Computed values

Task: estimate the PET-OMAD-S (machine-learned potential) result for RhTaZr2 (P4/mmm) (remark: without LO-TO splitting).
Answer: highest zone-center phonon 205 cm⁻¹